{"compound": "Co5Pt6Cu", "space_group": "Cmmm", "method": "r2SCAN", "magnetisation [T]": 0.91, "spin polarisation at Fermi level [%]": -56}
{"compound": "Ba4MgSbO8", "space_group": "#65", "method": "r2SCAN", "magnetisation [T]": 0.052, "spin polarisation at Fermi level [%]": -100}
{"compound": "HgInNpI6", "space_group": "P312", "method": "r2SCAN+U", "magnetisation [T]": 0.099}
{"compound": "LaNi3Pd2", "space_group": "P6/mmm", "method": "r2SCAN", "magnetisation [T]": 0.20, "spin polarisation at Fermi level [%]": -59}
{"compound": "Co4Ge5", "space_group": "P-4c2", "method": "r2SCAN", "magnetisation [T]": 0.001, "spin polarisation at Fermi level [%]": -14}
{"compound": "K3UPu2S6", "space_group": "#12", "method": "r2SCAN+rVV10", "magnetisation [T]": 0.47}
{"compound": "Co3Se4O10Cl2", "space_group": "#12", "method": "r2SCAN+U", "magnetisation [T]": 0.12}
{"compound": "YMnCo4", "space_group": "#216", "method": "r2SCAN", "magnetisation [T]": 1.40, "spin polarisation at Fermi level [%]": -77}
{"compound": "NbMnPt2", "space_group": "#123", "method": "r2SCAN", "magnetisation [T]": 0.37, "spin polarisation at Fermi level [%]": -71}
{"compound": "Ca2YMg3", "space_group": "P4/mmm", "method": "r2SCAN", "magnetisation [T]": 0.022, "spin polarisation at Fermi level [%]": -5}
{"compound": "Mn3Ni12Cu", "space_group": "#123", "method": "r2SCAN", "magnetisation [T]": 1.23, "spin polarisation at Fermi level [%]": -60}
{"compound": "K8Rh3O8", "space_group": "C2/m", "method": "r2SCAN", "magnetisation [T]": 0.030, "spin polarisation at Fermi level [%]": 100}
{"compound": "ordered NbTe1.5S0.5", "space_group": "#156", "method": "r2SCAN+rVV10", "magnetisation [T]": 0.12, "spin polarisation at Fermi level [%]": -41}
{"compound": "Y5RhIn4", "space_group": "P4/mmm", "method": "r2SCAN", "magnetisation [T]": 0.008, "spin polarisation at Fermi level [%]": 0.0}
{"compound": "AmTaF7", "space_group": "#11", "method": "r2SCAN", "magnetisation [T]": 0.69}
{"compound": "Nb14WFe", "space_group": "#123", "method": "r2SCAN", "magnetisation [T]": 0.038, "spin polarisation at Fermi level [%]": -12}
{"compound": "Y7Ru2Se2", "space_group": "#44", "method": "r2SCAN", "magnetisation [T]": 0.045, "spin polarisation at Fermi level [%]": -35}
{"compound": "TlPuTe2", "space_group": "#166", "method": "r2SCAN+rVV10", "magnetisation [T]": 0.41}
{"compound": "Mg2FeRh4Sn", "space_group": "P4/mmm", "method": "r2SCAN", "magnetisation [T]": 0.46, "spin polarisation at Fermi level [%]": -23}
{"compound": "AmZnPO", "space_group": "#166", "method": "r2SCAN", "magnetisation [T]": 1.01, "spin polarisation at Fermi level [%]": 100}
{"compound": "AgPuF5", "space_group": "#15", "method": "r2SCAN+U", "magnetisation [T]": 0.46}
{"compound": "Sc4Co3Ga", "space_group": "#123", "method": "r2SCAN", "magnetisation [T]": 0.19, "spin polarisation at Fermi level [%]": 24}
{"compound": "Y2Zn3Sn", "space_group": "Fmmm", "method": "r2SCAN", "magnetisation [T]": 0.026, "spin polarisation at Fermi level [%]": -5}
{"compound": "Sr8NiZn2", "space_group": "#12", "method": "r2SCAN+rVV10", "magnetisation [T]": 0.006, "spin polarisation at Fermi level [%]": -19}